Calculated properties

A Si atom (bonded to 2 F, and to 2 Si of the surface) of intact adsorbed SiF2 on bare (010) surface of NiSi (space group Pnma, b < a and b < c) (coverage 0.89 × 10¹⁴ cm⁻²) was studied in r2SCAN+rVV10 (remark: the thin slab distorts; the surface is metastable, as it has a lower form; at best metastable, as a reacted form is lower), where its d_min(Si–F) equals 1.59 Å, its longest Si–F bond equals 1.60 Å, its shortest bond length Si-Si (to the surface) equals 2.36 Å, its longest bond length Si-Si (to the surface) equals 2.38 Å and its height above the topmost non-hydrogen atom of the adsorbate-free surface equals 1.7 Å.